Computed values

With r²SCAN on r²SCAN+rVV10 geometries, we obtain for a free-standing AlN (100) thin film of 6 cation layers (body-centred tetragonal, P42/mnm) (2 H$_{2}$O adsorbed per side per 33 Å², (2×1) surface unit cell, indices of the 5.3 × 5.3 × 3.1 Å bulk cell) (remark: not checked against measurements) a ΔE vs. bulk WZ (P63mc) + free H$_{2}$O at 0 K of -106.9 meV per cation and a parent-phase energy above bulk wurtzite (P63mc) of 63.7 meV per cation.